First-principles data

Al2Cu2PtIrTi2 (No. 115) by DFT (r2SCAN) -> N(EF) with SOC 0.65 per eV per atom, atomisation energy per atom including spin-orbit effects 5.22 eV atom⁻¹
terbium(III) telluride (No. 70) by r2SCAN+rVV10 shifted to the HSE06 gap -> refractive index n (λ → ∞) 2.93, clamped-ion dielectric permittivity ε(∞) 8.61, 589 nm refractive index 3.91, birefringence Δn at long wavelengths 0.010, refractive-index anisotropy at 589 nm 0.138, threshold energy for direct absorption of 1 per micrometer 1.96 eV
LaAu4In3 intermetallic (No. 166) by DFT (r2SCAN) -> unscreened Drude ħω_p 5.27 eV, lowest bare plasma energy over all polarisations 3.67 eV, lowest plasmon energy 11.68 eV, −ε1/ε2 at 633 nm 0.37, solar absorptance at zero transmittance 31 %, light transmittance τv of a 10 nm layer 17 %
FeSn2F6 (P21/c) by hybrid DFT (HSE06) -> calculated band gap Eg 3.52 eV
yttrium cobalt germanide YCo2Ge2 (No. 139) by DFT (r2SCAN) -> ρ × λ (worst axis) 19.7 ×10⁻¹⁶ Ω m²
Ce7Rh3 intermetallic (No. 186) by DFT (r2SCAN) -> enthalpy of formation -0.49 eV atom⁻¹
yttrium silver telluride Y4AgTe3 (No. 65) by r2SCAN+rVV10 -> imaginary part of the interband dielectric function at 3 eV 5.8, imaginary part of the interband dielectric function at 5 eV 8.3
ReTl2Br2F4 (No. 12) by r2SCAN+rVV10 shifted to the HSE06 gap -> n(589 nm) at 24° from c 1.93, b-axis refractive index at 589 nm 2.01, RI at 589 nm (vibration direction 21° from a) 2.19
Rb2Li2ThTe4 (C2/m) by r2SCAN+rVV10 -> shear modulus μ 14.4 GPa, Young's modulus E 36.1 GPa, Poisson's ratio ν 0.26, crystal density 5.00 g cm⁻³, bulk modulus under hydrostatic loading 24.9 GPa, universal anisotropy index (5G_V/GR + KV/KR − 6) 0.30
hafnium manganese boride HfMn3B2 (No. 191) by DFT (r2SCAN) -> average partial charge on hafnium by Bader partitioning 1.60 e, average partial charge on manganese by Bader partitioning 0.15 e, average partial charge on boron by Bader partitioning -1.03 e
sodium strontium osmium oxide NaSr3OsO6 (No. 167) by r2SCAN shifted to the HSE06 gap -> threshold energy for direct absorption of 1 per micrometer 2.80 eV, calculated absorption onset relative to the band gap 0.02 eV, threshold energy for direct absorption of 10 per micrometer 2.90 eV, α at 589 nm (direct transitions only) 0.00 per μm, ideal solar cell efficiency for a 0.5 μm thick absorber with direct absorption only 5.0 %
potassium sodium lithium bromide KNaLiBr3 (No. 11) by r2SCAN+rVV10 -> Li–Br nearest-neighbor distance 2.44 Å, Na–Br nearest-neighbor distance 2.89 Å, K–Br nearest-neighbor distance 3.21 Å